Calculated properties

* amorphous SiO2 of low density, one H2O molecule, at one cell's bottleneck, centred 3.12 Å from the nearest atom of the undisturbed glass, closest contact H to O 2.25 Å, at the transition state: r2SCAN+rVV10 (remark: the glass is a bond-switching model; a lower path may be missing) Bader charge of the molecule -0.02 e, longest bond length in the molecule 0.967 Å, largest displacement of an atom of the glass 0.04 Å, strain energy of the glass 0.01 eV
* formation of the TiHCl2⁺/H⁻ ion pair in electron collisions with free TiH2Cl2 molecules: B2GP-PLYP-D3(BJ)//ωB97X-D3(BJ) (remark: not checked against measurements; a ground state's spin is unsure) thermochemical threshold energy at 0 K 10.27 eV
* bare monoclinic HfO2(-111), N atom (bonded to 2 C and Hf, and to Hf of the surface; N-C 1.47 Å, N-Hf 2.28 Å, N-surface Hf 2.29 Å) of intact adsorbed HfCp(NMe2)3, coverage 0.76 per nm²: HSE06 ΔSCF on r2SCAN+rVV10 geometries (remark: its lab check passed, but had no case like this) core-level N 1s binding energy (from the vacuum level of the adsorbate-free surface, calibrated to one measured line) 403.00 eV
* low-density a-InGaZnO4 model with ρ = 5.53 g·cm⁻³, O atom (bonded to 1 In, 1 Ga and 2 Zn; to 2 Ga and 3 Zn without the defect; 2.97 Å from the defect) at interstitial H (charge +1; as a hydroxyl; nearest metals In at 2.5 Å, Zn at 2.6 Å, In at 2.6 Å, Zn at 2.7 Å and Ga at 2.9 Å): HSE06 on r2SCAN geometries (remark: such values missed their lab check; a learned potential made the glass; includes a lasting rearrangement of the glass) quadrupole coupling C_Q of ¹⁷O -3.38 MHz
* amorphous gallium zinc oxide with an atomic Ga:Zn ratio of 2:1, O atom (neighbours Ga at 1.80 Å (which has 4 O), Ga at 1.90 Å (6 O), Zn at 1.99 Å (4 O)), pristine structure from quench run 2: LAK ΔSCF on r2SCAN geometries (remark: not checked against measurements; a learned potential made the glass) core-level O 1s binding-energy shift (relative to its element's mean in the defect-free film) -0.54 eV
* clean Ru(0001), reaction Ru(tmm)(CO)3 → C7H5O3Ru* + H* (by C-H scission; Ru(tmm)(CO)3 = tricarbonyl(trimethylenemethane)ruthenium) at a full inhibitor layer of methanethiol (bound by MeSH → CH3S* + ½ H2; 6.3 per nm²), less one molecule per cell,, A = 1.57 nm² per cell: r2SCAN+rVV10 (remark: not checked against measurements; other bonds change too; the inhibitors move aside, over an unknown barrier) reaction energy (from the separated reactants to the adsorbed products) -0.66 eV
* MgO (Fm-3m), C on Mg's site, charge +2, C relaxed off the site, no free-carrier scattering, 1e20 defects/cm³: HSE06 (partly with r2SCAN force constants) + T-matrix and Boltzmann transport (remark: the same calculation in r2SCAN missed its lab check on dopants that give free carriers) lattice thermal conductivity at 300 K (with only the defect's mass change) 52.6 W/(m K)
* (0001) surface of In0.25Ga0.75N, hydrogen-terminated away from the reaction site, reaction CH3* + H* → CH4(g) (recombinative desorption) at two neighbouring top atoms (Ga-CH3 and Ga-H), H adatoms at 0.75 per surface atom, 1.11 nm² cell: transition-state theory on r2SCAN+rVV10 (remark: this method missed its lab check on barriers; one random arrangement of the alloy) log10 of the rate constant of crossing the barrier in s⁻¹ (700 °C) 0.8, log10 of the rate constant of crossing the barrier in s⁻¹ (900 °C) 2.9, log10 of the rate constant of crossing the barrier in s⁻¹ (1100 °C) 4.4
* breakdown of C2H5 already adsorbed on rhodium (111) into CH3* and CH2*: optB88-vdW//rev-vdW-DF2 (remark: not checked against measurements) reaction energy (each species adsorbed separately) 0.26 eV
* amorphous In-Ga-Zn oxide (In:Ga:Zn = 1:1:4), O atom (bonded to 2 Ga and 2 Zn; 3.13 Å from the defect) at an O vacancy (charge +2; the missing O was bonded to 1 In, 1 Ga and 2 Zn; nearest metals Zn at 1.7 Å, Zn at 2.1 Å, Ga at 2.3 Å, In at 2.7 Å and Zn at 3.1 Å): HSE06 on r2SCAN geometries (remark: such values missed their lab check; a learned potential made the glass) quadrupole coupling C_Q of ¹⁷O -2.08 MHz
* amorphous In-Ga-Zn oxide (In:Ga:Zn = 2:1:1), O atom (bonded to 2 In, 1 Ga and 1 Zn; 3.50 Å from the defect) at an O vacancy holding two H (charge +2; as one H on metal and a hydroxyl; the missing O was bonded to 1 In, 1 Ga and 1 Zn; nearest metals Ga at 1.8 Å, Zn at 2.1 Å, In at 2.1 Å, Ga at 3.0 Å and Zn at 3.6 Å): DFT-r2SCAN (remark: such values missed their lab check; a learned potential made the glass; includes a lasting rearrangement of the glass) quadrupole coupling C_Q of ¹⁷O 2.58 MHz, field-gradient asymmetry η 0.65
* (010)-oriented YF3 surface, reaction Y(py)* + 3 F* → Y vacancy + YF3(py)(g) (py = pyridine) at a top Y atom (originally bonded to 8 F), surface area of 1.66 nm² per cell: HSE06-D3(BJ)//r2SCAN+rVV10 (remark: not checked against measurements) desorption energy of the etch product 5.63 eV
* bare Ti(0001), etch step XeF2(g) → F (on 3 Ti) + XeF (on 3 Ti) (XeF2 breaking its Xe-F bond), 1.19 nm² cell: r2SCAN+rVV10 (remark: not checked against measurements; r2SCAN+rVV10's magnetism here may be an artefact) reaction energy (from the separated reactants to the product) -5.60 eV
* silicon (Fd-3m), interstitial cobalt atom at a pure-edge Lomer dislocation, Burgers vector 1/2⟨110⟩, line along ⟨110⟩, glide plane (001), core structure: 5/7 ring, one defect per 15.4 Å of line: DFT-r2SCAN (remark: not checked against measurements; the crystal between the cell's cores is strongly sheared) transition level above the bulk valence band (+1/0, at the core) 0.27 eV, transition level above the bulk valence band (+1/0, in the bulk) 0.55 eV
* dissociation of Ta(CH3CH(CH2)CH3)(CH3)3Cl* into Ta(CH3C(CH2)CH3)(CH3)3Cl* and H* on Al-terminated Al3Ta(110): harmonic transition-state theory on rev-vdW-DF2 (remark: this method missed its lab check on barriers; further bonds break past the saddle) log10 of the forward rate constant in s⁻¹ (200 °C) 3.5, log10 of the forward rate constant in s⁻¹ (300 °C) 5.2, log10 of the forward rate constant in s⁻¹ (400 °C) 6.4, log10 of the backward rate constant in s⁻¹ (300 °C, per site at unit coverages) 10.1
* amorphous Al2O3 with 7.2 OH per nm², phenylphosphonic acid adsorbed, 1.11 nm² cell: transition-state theory on HSE06-D3(BJ)//r2SCAN+rVV10 (remark: not checked against measurements; includes a surface proton's move; one patch of a glass that a learned potential made; the slab has a lower form) Arrhenius activation energy of molecular desorption (250 °C) 2.52 eV, log10 of the rate constant of molecular desorption in s⁻¹ (150 °C) -9.5, log10 of the rate constant of molecular desorption in s⁻¹ (250 °C) -3.8, log10 of the rate constant of molecular desorption in s⁻¹ (350 °C) 0.1, log10 of the rate constant of molecular desorption in s⁻¹ (450 °C) 2.9
* Ta (Im-3m), Mo migration by the vacancy mechanism, path: the lowest for long-range travel, on Ta's site, paired with a vacancy of Ta: DFT-PBEsol (remark: this method missed its lab check) migration volume (positive if pressure raises the barrier) 0.9 Å³, slope of the migration barrier with tensile biaxial strain in the (110) plane (minimum over orientations) -28 meV/%, slope of the migration barrier with tensile biaxial strain in the (110) plane (maximum over orientations) 6 meV/%, slope of the migration barrier with tensile strain under uniaxial stress along [100] -3 meV/%
* gaseous BH2(NHtBu)⁺, doublet, cation of: (tert-butylamino)borane: ωB97X-D3(BJ) Hirshfeld charge on the B atom 0.30 e, Hirshfeld charge on each lone H on the central B 0.01 e, Hirshfeld charge on the tert-butylamido ligand 0.69 e, Hirshfeld spin population on the B atom 0.07, Hirshfeld spin population on each lone H on the central B 0.04, Hirshfeld spin population on the tert-butylamido ligand 0.84
* amorphous 1:1:2 indium-gallium-zinc oxide, O atom (neighbours Ga at 1.84 Å (which has 4 O), Zn at 2.01 Å (3 O), Zn at 2.10 Å (4 O), In at 2.21 Å (6 O); 3.74 Å from the defect) at an O vacancy (charge +2; the missing O was bonded to 3 In and 1 Zn; nearest metals In at 2.1 Å, In at 2.2 Å, Zn at 2.4 Å, In at 2.8 Å and Zn at 3.5 Å), broadening width 1 eV, energies corrected to reproduce the experimental peak in ZnO: r2SCAN with half a core hole (remark: not checked against measurements; a learned potential made the glass; includes a lasting rearrangement of the glass) peak cross-section of the O K-edge absorption (1st of 3 peaks) 1.05 Mb, peak cross-section of the O K-edge absorption (2nd of 3 peaks) 1.16 Mb, peak cross-section of the O K-edge absorption (3rd of 3 peaks) 0.50 Mb
* beta-gallium oxide, iron-for-gallium substitution, on Ga bonded to 6 O at 2.00 Å on average, magnetization 5 μB per cell at charge 0 and 4 μB per cell at charge -1: DFT-r2SCAN (remark: one charge would lose its carrier to a band; the host also self-traps holes; this level is far from its measurements; from an extrapolated curve; such barriers missed their lab check, and real ones can be far lower) Marcus capture barrier (hole capture at charge -1) 2.21 eV
* the reaction SiBr3I* → SiBr3* + I* on Si-terminated hexagonal MoSi2(10-11): harmonic transition-state theory on RPBE//rev-vdW-DF2 (remark: the surface itself rearranges) log10 of the backward rate constant in s⁻¹ (300 °C, per site at unit coverages) 4.4, log10 of the reaction probability per collision from the gas (300 °C) -11.6
* hydrogen interstitial close to the amorphous HfO2/amorphous InGaZn4O7 interface, amorphous InGaZn4O7 layer, 6.4 Å away from interface 2, bonded to 1 oxygen when the charge is +1 and to 1 gallium when it is -1: DFT-HSE06 (remark: one site in one model; one charge is only metastable; this method missed its lab check) transition level above valence band of amorphous HfO2 (+1/-1) 3.60 eV, transition level below conduction band of amorphous HfO2 (+1/-1) 1.95 eV
* (111)-oriented SrF2 surface, reaction Sr(CH3)2* → Sr vacancy + Sr(CH3)2(g) at a top Sr atom (originally bonded to 7 F), surface area of 1.29 nm² per cell: ωB97M-V//r2SCAN+rVV10 (remark: not checked against measurements) desorption energy of the etch product 6.11 eV
* NH3-mediated Si–N bond cleavage in the Si(NH2)3-N(SiH3)2 cluster model of SiN_x in water, associative pathway, 3 additional explicit waters, etchant concentration 1 mol/L: LC-ωPBE-D3(BJ)/SMD//B3LYP-D4 (remark: this method missed its lab check; in ωB97M-V/SMD it lies below a neighboring minimum, so is no barrier from that side) Gibbs energy of the second transition state relative to the separated reactants (Si-N forms, 25 °C) 65.3 kJ/mol